Computed values

Q: What does ωB97M-V//ωB97X-D3(BJ) give for the gas-phase dissociative ionization e⁻ + Co(SiH3)(CO)3 → Co(SiH3)(CO)2⁺ (rearranged) + CO + 2 e⁻ (remark: not checked against measurements; far from the other functionals; the double hybrid and the other functionals disagree)?
A: The thermochemical onset at 0 K is 8.15 eV.

Q: What does ωB97M-V//ωB97X-D3(BJ) give for Ti(SH)(g) + e⁻ → Ti(g) + SH⁻(g) (remark: not checked against measurements; a ground state's spin is unsure)?
A: The thermochemical onset at 0 K is 0.82 eV.

Q: What does ωB97M-V//ωB97X-D3(BJ) give for the gas-phase dissociative electron attachment e⁻ + Si(O)Me2 → SiMe2 + O⁻ (remark: not checked against measurements)?
A: The thermochemical onset at 0 K is 5.06 eV.

Task: estimate the CCSD(T)//ωB97X-D3(BJ) result for the gas-phase ion-pair formation e⁻ + GeMeEt → GeEt⁺ + CH3⁻ + e⁻ (remark: not checked against measurements).
Answer: thermochemical onset at 0 K 9.56 eV